{"formula": "InGa2TiP4", "sg": "P-42m", "xc": "HLE17", "net magnetization [μB per atom]": 0.12}